DFT results

Compound, Case, Functional, Remark, Result
"Si(100)-p(2×2) (clean, buckled dimers)", "C atom (bonded to H, 2 C and Mg; one of 4 alike) of intact adsorbed MgCp2, surface coverage 0.85 nm⁻²", r2SCAN+rVV10, "partly dissociated, with a bond stretched by over 18%", bond length C-H 1.08 Å; shortest bond length C-C 1.38 Å; longest bond length C-C 1.47 Å; bond length C-Mg 2.45 Å; height above the adsorbate-free surface's top heavy atom 2.2 Å
clean Mo(110) surface, "C atom (in C6H14N; bonded to 3 H and C; one of 4 alike) of the adsorbed product of the step SiH3(NiPr2) → SiH3* + NiPr2*, surface coverage 0.89 nm⁻²", r2SCAN+rVV10, the product may have lower forms, bond length C-H 1.09 Å; bond length C-C 1.52 Å; height above the adsorbate-free surface's top heavy atom 3.8 Å
clean (100)-oriented TiN surface, "C atom (bonded to 3 H and C) of intact adsorbed acetic acid, surface coverage 0.86 nm⁻²", r2SCAN+rVV10, -, bond length C-H 1.09 Å; bond length C-C 1.49 Å; height above the adsorbate-free surface's top heavy atom 4.4 Å
(101) face of alpha-cristobalite SiO2 carrying 4.9 hydroxyls per square nanometre as single silanols, "C atom (in C8H21HfO4; bonded to 3 H and C; C-C 1.52 Å; one of 2 alike) of reacted Hf(OEt)4 (turned into C8H21HfO4 (with H from the slab, on O)), surface coverage 0.61 nm⁻²", r2SCAN+rVV10, other products may be lower, bond length C-H 1.09 Å; height above the adsorbate-free surface's top heavy atom 1.5 Å
clean Ru(0001) surface, "C atom (in CH3AlCl; bonded to 3 H and Al) of reacted AlMeCl2 (split into CH3AlCl (on Ru) and Cl (on Ru)), surface coverage 0.99 nm⁻²", r2SCAN+rVV10, other products may be lower, bond length C-H 1.09 Å; bond length C-Al 1.95 Å; height above the adsorbate-free surface's top heavy atom 3.9 Å
amorphous InGaZnO4 with 6.9 OH per nm², "C atom (bonded to H, 2 C and Hf; one of 5 alike) of intact adsorbed HfCp(NMe2)3, coverage 0.86 per nm²", r2SCAN+rVV10, "one small patch, and a learned potential made the glass; the surface is metastable, as it has a lower form", bond length C-H 1.08 Å; shortest bond length C-C 1.41 Å; longest bond length C-C 1.42 Å; bond length C-Hf 2.54 Å; height above the adsorbate-free surface's top heavy atom 1.1 Å
bare W(110), "C atom (bonded to 3 H and C) of intact adsorbed EtSH, coverage 0.88 per nm²", r2SCAN+rVV10, "at best metastable, as a reacted form is lower", bond length C-H 1.09 Å; bond length C-C 1.51 Å; height above the adsorbate-free surface's top heavy atom 4.0 Å
bare α-Al2O3 (0001) substrate, "C atom (in CH3Al; bonded to 3 H and Al) of reacted AlHMe2 (split into CH3Al (on O), H (on Al) and CH3 (on Al)), surface coverage 0.73 nm⁻²", r2SCAN+rVV10, other products may be lower, bond length C-H 1.09 Å; bond length C-Al 1.92 Å; height above the adsorbate-free surface's top heavy atom 2.9 Å
bare β-Si3N4(0001), "C atom (bonded to 2 H, C and S) of intact adsorbed EtSH, coverage 0.67 per nm²", r2SCAN+rVV10, "the surface is metastable, as it has a lower form; at best metastable, as a reacted form is lower", bond length C-H 1.09 Å; bond length C-C 1.51 Å; bond length C-S 1.84 Å; height above the adsorbate-free surface's top heavy atom 2.1 Å
"Ir(111), with a quarter layer of O in fcc hollows (2×2)", "C atom (in CH3In; bonded to 3 H and In) of reacted InMe3 (split into CH3In (on Ir) and 2 × CH3 (on Ir)), coverage 0.98 per nm²", r2SCAN+rVV10, other products may be lower, bond length C-H 1.09 Å; bond length C-In 2.13 Å; height above the adsorbate-free surface's top heavy atom 3.1 Å
hydroxylated m-HfO2(001) slab with 7.6 bridge-bonded OH per nm² of surface, "C atom (in C6H17HfN2O; bonded to 3 H and C; one of 2 alike) of the adsorbed product of the step O-Hf(NEtMe)3* + H2O → O-Hf(NEtMe)2(OH)* + HNEtMe (earlier: Hf(NEtMe)4 binds at O-H and loses NEtMe as HNEtMe), surface coverage 0.95 nm⁻²", r2SCAN+rVV10, the product may have lower forms, bond length C-H 1.09 Å; bond length C-C 1.53 Å; height above the adsorbate-free surface's top heavy atom 2.6 Å
"hydroxylated wurtzite ZnO(0001), with 5.6 bridging OH per nm²", "C atom (in C2H5O3Zn; bonded to 2 H, O and C) of the adsorbed product of the step O-ZnEt* + O3 → O-Zn(OOOEt)* (earlier: ZnEt2 binds at O-H and loses Et as C2H6), coverage 0.92 per nm²", r2SCAN+rVV10, the slab has an unscreened polarization field; the product may have lower forms, bond length C-H 1.09 Å; bond length C-O 1.43 Å; bond length C-C 1.51 Å; height above the adsorbate-free surface's top heavy atom 2.9 Å
AlN(0001) with 0.75 ML NH2 and 0.25 ML NH3 together capping every top Al atom, "C atom (in C5HF6O2, which has no bond to the surface; bonded to H and 2 C) of reacted hexafluoroacetylacetone (enol) (split into C5HF6O2 (with no bond to the surface) and H (on N)), surface coverage 1.00 nm⁻²", r2SCAN+rVV10, the slab has an unscreened polarization field; other products may be lower, bond length C-H 1.08 Å; shortest bond length C-C 1.39 Å; longest bond length C-C 1.41 Å; height above the adsorbate-free surface's top heavy atom 3.3 Å
"Si0.5Ge0.5(100)-(2×1), with one H on each dimer atom", "C atom (in C5H9N2, which has no bond to the surface; bonded to H, C and N; one of 2 alike) of reacted 1,3-dimethylimidazol-2-ylidene (turned into C5H9N2 (with H from the slab, with no bond to the surface)), coverage 0.82 per nm²", r2SCAN+rVV10, one random arrangement of the alloy; other products may be lower, bond length C-H 1.08 Å; bond length C-C 1.35 Å; bond length C-N 1.39 Å; height above the adsorbate-free surface's top heavy atom 3.0 Å